First-principles data

## hydrogen interstitial in the subsurface region of Pd(111), 9 H adatoms per cell (15.1 nm⁻²), the most weakly bound one moved to its preferred site between 2.15 and 4.3 Å deep while the rest remain adsorbed
rev-vdW-DF2 results
largest displacement of a host atom (in the cell, from all its H atoms together): 0.13 Å
strain energy of the host lattice (in the cell, from all its H atoms together): 0.13 eV